Simulation summary

| Crystal | Symmetry | Method | Result |
|---|---|---|---|
| ScNi$_{3}$NaO$_{5}$ | P2/m, monoclinic | DFT-r2SCAN | mass per unit volume 5.39 g cm⁻³; decomposition energy ΔE$_{d}$ (compound minus competing phases) 31 meV per atom; cohesive energy of the solid 5.24 eV/atom |
| FeLaH$_{5}$ | Immm, orthorhombic | DFT-PBE | maximum magnetic moment on an individual atom 0.64 μ_B; saturation magnetization 0.00 T; magnitude of the spin polarisation P at the Fermi energy 0.0 %; min(E$_{non}$-FM) − E$_{FM}$ -4 meV per magnetic atom |
| FeF$_{4}$ | I4$_{1}$md, tetragonal | DFT-PBE | maximum magnetic moment on an individual atom 2.81 μ_B; saturation magnetization 0.00 T; min(E$_{non}$-FM) − E$_{FM}$ -27 meV per magnetic atom |
| Al$_{2}$HgPoTe$_{3}$ | Cm, monoclinic | DFT-HSE06 | calculated lowest direct bandgap 1.97 eV |